compound	symmetry	functional	result	experiment
LiFeS$_{2}$	#146	r2SCAN meta-GGA	calculated band gap 1.4 eV	-
Rb$_{2}$PdF$_{6}$	#225	HSE06 hybrid DFT	calculated band gap 4.6 eV	-
Mn$_{2}$Al$_{2}$O$_{5}$(OH)$_{3}$	#6	r²SCAN+rVV10	formation energy -2.2 eV/atom	-
alpha-Fe2O3	R-3c	r2SCAN meta-GGA	largest atomic moment 3.93 μB; magnetisation 2.26 T	ordered moment = 5 μB (α, corundum, for Fe), saturation magnetisation = 0.00276 T (hematite (α), weak parasitic ferromagnetism, approximate)
RuReO$_{4}$	#7	r2SCAN meta-GGA	density 9.12 g/cm³; energy above competing phases 40 meV/atom; cohesive energy 5.64 eV/atom; states at Fermi level 0.23 per eV per atom	-
Fe3GeTe	P-6m2	r2SCAN meta-GGA	net magnetic moment 1.6 μB/atom	-
Cs$_{3}$CoSe$_{3}$	#2	r²SCAN+rVV10	formation energy -1.0 eV/atom	-
Ti$_{5}$Nb$_{2}$B$_{12}$	#71	r2SCAN meta-GGA	bulk modulus 264 GPa	-